First-principles data

When Cu adatom on Cu(1 ML)/Rh(111), pseudomorphic is calculated with DFT-PBEsol (remark: the added element's arrangement is assumed), the nearest-neighbour distance to Cu at the preferred adsorption site is 2.34 Å, the adatom height at the lowest-energy site, relative to the outermost atom of the clean surface is 1.70 Å, the q_Bader at the most stable adsorption site is 0.00 e, the adatom spin moment magnitude (Hirshfeld) at the preferred adsorption site is 0.00 Bohr magnetons and the energy of the hcp hollow relative to the fcc hollow is 0.027 eV.
When the gas-phase reaction SnCl3(NHtBu) → SnCl3(NH2) + Me2C=CH2 is calculated with transition-state theory on ωB97M(2)//PBE0-D3(BJ) (remark: not checked against measurements), the log10 of the first-order rate coefficient at the high-pressure limit, in s⁻¹, at 200 °C is -16.3, the log10 of the first-order rate coefficient at the high-pressure limit, in s⁻¹, at 300 °C is -11.0 and the log10 of the first-order rate coefficient at the high-pressure limit, in s⁻¹, at 400 °C is -7.2.
When the reaction [C6H17N2Si]* + RuCp2 → C5H5* + [C6H17N2Si]Ru(C5H5)* (RuCp2 = bis(cyclopentadienyl)ruthenium) at a full inhibitor layer of bis(dimethylamino)dimethylsilane (bound by SiMe2(NMe2)2 → SiC6H17N2* + ½ H2; 1.9 per nm²), less one molecule per cell, on clean (0001) facet of Ru (1.57 nm² surface unit cell) is calculated with r2SCAN+rVV10 (remark: not checked against measurements), the adsorbed-product state energy with respect to the isolated reactants is 0.13 eV.
We ran r2SCAN+rVV10 on rev-vdW-DF2 geometries on an ordered monolayer of the carboxylic acid C11H5F17O2 (R-COOH → RCOO* + H*, R = 1H,1H,2H,2H-perfluorodecyl, H* on a surface anion) on pristine α-Al2O3(0001) (molecules packed at 2.56 per nm², 1 to a cell) (remark: not checked against measurements) and found that its energy change per molecule on reaction of the gas with the uncoated surface (negative if energy is released) is -3.19 eV.
When Cu on an Al site at the Σ5 (310)[001] symmetric tilt grain boundary of θ-phase CuAl2 (one antisite atom per 0.91 nm²) is calculated with DFT-PBEsol (remark: not checked against measurements), the embrittling potency per antisite atom in the Rice-Wang model, in the sign convention negative = embrittler and positive = cohesion enhancer, for the most stable site on either fracture surface is 0.17 eV.
When the reaction Me* → CH2* + H* (ligand's decomposition on a metal; following CH4 → Me* + H) on bare Mo(110) (1.12 nm² cell) is calculated with transition-state theory on rev-vdW-DF2//r2SCAN+rVV10, the log₁₀ of the first-order rate constant for barrier crossing at 100 °C, in s⁻¹ is 6.1, the log₁₀ of the first-order rate constant for barrier crossing at 200 °C, in s⁻¹ is 7.6, the log₁₀ of the first-order rate constant for barrier crossing at 300 °C, in s⁻¹ is 8.6 and the log₁₀ of the first-order rate constant for barrier crossing at 400 °C, in s⁻¹ is 9.3.
We ran r2SCAN+rVV10 on a supported ruthenium cluster of 2 atoms on uncovered CoSi2(111) (Si-Co-Si trilayer-terminated) (energetically preferred flat adsorption geometry) (remark: the flat form isn't level) and found that its smallest Ru-Ru separation within the cluster is 2.55 Å, its minimum distance to surface Si atoms is 2.31 Å, its net Bader charge of the cluster is -0.85 e, its Σm_Hirshfeld over the cluster atoms (spin only) is 1.7 Bohr magnetons and its adhesion energy relative to the free cluster frozen in its supported geometry (positive = bound) is 9.77 eV.
When the gas-phase dissociative electron attachment e⁻ + YI2(OH) → YI(OH) + I⁻ is calculated with ωB97M-V//ωB97X-D3(BJ) (remark: not checked against measurements), the thermodynamic energy threshold E_thr at 0 K is 0.96 eV.
When InAs (space group F-43m) doped with 2.8×10²⁰ cm⁻³ Se occupying 1.56% of the As sublattice (non-SOC calculation, ordered array of charge-neutral dopants, undoped r2SCAN+rVV10 cell parameters) is calculated with DFT (r2SCAN) (remark: not checked against measurements), the root-mean-square matrix element for electron scattering by dopants, multiplied by the cell volume, at wavevector transfer 0.45 Å⁻¹ and 1.25 eV from the band edge is 68 eV Å³.
When the reaction O(surface) + 2 HF(g) → 2 F(surface) + H2O(g) on rearranged F-containing amorphous HfO2 after replacement of 5.0 O/nm² with 2 F each (surface unit cell of 1.20 nm²) is calculated with rev-vdW-DF2//r2SCAN+rVV10 (remark: not checked against measurements; a rebuilt layer, which a real surface needn't reach; one patch of a glass that a learned potential made), the mean reaction energy between zero coverage and this coverage is -1.33 eV and the average ΔE of reaction over the coverage range from 3.3 per nm² to the present coverage is -1.07 eV.
We ran RPBE at r2SCAN's lattice on the germanium–oxygen complex (Ge_Si–O_i) in α-quartz SiO2 (q = +2, point group C1) and found that its d(O–O) at the defect is 1.244 Å.
When a surface Co atom (bonded to H and 9 Co, and to Si of the adsorbate; 0.1 Å above the adsorbate-free surface's top heavy atom; one of 3 alike) beside reacted SiH3(NiPr2) (split into C6H15NSi (on Co) and 2 × H (on Co)) on uncovered (0001) face of cobalt (adsorbed at an areal density of 1.19/nm²) is calculated with PBEsol ΔSCF on r2SCAN+rVV10 geometries (remark: its lab check passed, but had no case like this; other products may be lower; about the mean of a spin-split line), the E_B(Co 2p3/2) − E_B(substrate Co 2p3/2) is -0.03 eV.
We ran RPBE//rev-vdW-DF2 on the reaction Mo(HF)(NH)* → Mo(NH)* + HF* on Mo/N-terminated β-Mo2N(001) and found that its reaction barrier measured from the adsorbed reactant is 0.26 eV.
When Mg_i diffusion in wurtzite GaN in P6_3mc, #186 (path: the lowest for long-range travel, charge +2) is calculated with DFT (r2SCAN) (remark: a rival form or path lies close; not checked against measurements), the ΔV_m (> 0 if the migration barrier rises under compression) is 5.3 Å³, the biaxial strain sensitivity of the activation energy for migration, (001) plane, tension positive is -175 meV/% and the slope of the hopping barrier versus tensile strain for uniaxial loading along [100] is -59 meV/%.
We ran transition-state theory on r2SCAN+rVV10 on the etch step (*Si)GeHF2 + H2O(g) → *SiH + GeHF2(OH)(g) (H2O breaking the last Ge-Si back bond) on Si(111), with one H on each top Si atom (1.15 nm² cell) (remark: this method missed its lab check on barriers) and found that its log10 of the rate per empty site in s⁻¹ for gas-phase reactant at 1 Torr crossing the barrier at 25 °C is -23.4, its log10 of the rate per empty site in s⁻¹ for gas-phase reactant at 1 Torr crossing the barrier at 250 °C is -12.3, its log10 of the rate per empty site in s⁻¹ for gas-phase reactant at 1 Torr crossing the barrier at 600 °C is -6.2, its log10(k/s⁻¹) from the adsorbed state at 25 °C is -17.4 and its log10(k/s⁻¹) from the adsorbed state at 250 °C is -4.7.
We ran LAK on r2SCAN geometries on an H atom (neighbours Zn at 1.57 Å (which has 3 O); nearest O at 2.65 and 2.70 Å) with the most spin in its sphere at interstitial H (charge 0; as H on metal; nearest metals Zn at 1.6 Å, Ga at 3.5 Å, Ga at 4.1 Å, Ga at 4.2 Å and In at 4.4 Å) in low-density a-InGaZnO4 (ρ = 4.75 g/cm³) (remark: a learned potential made the glass; this form is never the stable one in HSE06) and found that its ¹H Fermi contact hyperfine coupling is 656 MHz, its ¹H HFCC (smallest-magnitude principal component) is 653 MHz, its principal value of A(¹H) with the second-largest magnitude is 655 MHz and its largest-magnitude principal value of the ¹H hyperfine tensor is 659 MHz.
When a Ge atom (bonded to 2 Si at 2.38 to 2.40 Å and 2 Ge at 2.44 to 2.46 Å; 2.4 Å into the Si0.25Ge0.75 from the interface) in a stack of SiO2/Si0.25Ge0.75(001) with the substrate at its relaxed lattice constant is calculated with PBEsol ΔSCF on HSE06 geometries (remark: atoms' shifts narrowly missed their lab check; one small model of the interface; the alloy is an ordered stand-in), the Ge 2p CLS vs. mean BE inside Si0.25Ge0.75 is -0.15 eV, the initial-state contribution to the Ge 2p core-level shift relative to the mean line inside the Si0.25Ge0.75 is -0.18 eV and the total minus initial-state Ge 2p core-level shift (both relative to the mean line inside the Si0.25Ge0.75) is 0.03 eV.
We ran scalar-relativistic Hartree-Fock on an isolated Be⁰–Cs⁰ atom pair (classical trajectories on the repulsive branch of the lowest potential curve found, at the stated c.m. energy) (remark: not checked against measurements) and found that its transport cross section at 100 eV is 2.99 Å², its transport cross section at 300 eV is 1.52 Å², its transport cross section at 1000 eV is 0.651 Å² and its transport cross section at 3000 eV is 0.262 Å².
We ran r2SCAN+rVV10 on r2SCAN geometries on the recoil ejection of WCl from the surface of clean W(110) surface after addition of 4.7 Cl/nm² (kick along the outward normal to the group WCl as a whole with ligands that it shared with its neighbours, which has 10 W-W, 1 W-Cl and 2 Cl-W bonds to the surface and whose W lies 1.83 Å below the highest atom, 0.85 nm² cell at 0 K) (remark: the same calculation in r2SCAN missed its lab check on differences between elements' cohesive energies) and found that its rigid separation energy of neutral WCl from the surface (no atoms relaxed) is 10.94 eV.
We ran r2SCAN with a full core hole on an O atom (neighbours Ga at 1.83 Å (which has 4 O), Ga at 1.99 Å (5 O), Ga at 2.09 Å (5 O), Ga at 2.09 Å (5 O)) in amorphous Ga2O3 (defect-free, quenched sample 3, 1 eV broadening, energy scale calibrated to ZnO's measured peak) (remark: not checked against measurements; a learned potential made the glass) and found that its peak absorption cross section at the oxygen K edge (1st peak out of 2) is 1.28 Mb and its O K-edge absorption cross section at the 2nd of 2 peaks is 0.97 Mb.
When the boron–vacancy complex (B_Ge–V_Si) in zincblende SiGe (an ordered alloy, charge -1, spin 1, about C3v symmetry, nucleus: Ge with 3 Si at 2.42 Å, with the most spin, mean of 3 alike) is calculated with r2SCAN on HSE06 geometries (remark: the ground state is unsure), the local spin population from Voronoi analysis is 0.304 electrons.
When CH3NH2 adsorbed on RhSi(011) (MnP type, b < a < c setting) with Si termination is calculated with detailed balance with unit sticking on rev-vdW-DF2 (remark: this method missed its lab check on binding energies), the log10 of the rate constant for desorption in s⁻¹ at 200 °C is 2.3, the log10 of the rate constant for desorption in s⁻¹ at 300 °C is 4.7 and the log10 of the rate constant for desorption in s⁻¹ at 400 °C is 6.4.
When the surface reaction Ti(NH2)Cl2_ads → Ti(NH2)Cl_ads + Cl_ads on TiN(100), N/Ti termination is calculated with rev-vdW-DF2 (remark: this method puts whole depositions too far uphill), the reaction energy at infinite separation of the adsorbed species is 0.69 eV.
We ran ωB97X-D3(BJ) on the gas-phase protolysis TiCl4 + HCOOH → Ti(HCOO)Cl3 + HCl and found that its ΔS_rxn at 298 K and 1 bar is -9.0 J/(mol K) and its ΔZPE_rxn is -11.8 kJ mol⁻¹.